First-principles data

crystal	symmetry	system	theory	result
LiFe6Ge3Si	#160	-3.6% [0001] uniaxial strain	MACE-MPA-0 (machine-learned potential)	strain energy 10.40 meV atom⁻¹; uniaxial tensile stress (negative in compression) -7.704 GPa
B2NP	R3m	+2% biaxial strain in the (0001) plane	r2SCAN	strain energy 11.08 meV atom⁻¹; mean in-plane normal stress in the tension-positive convention 9.968 GPa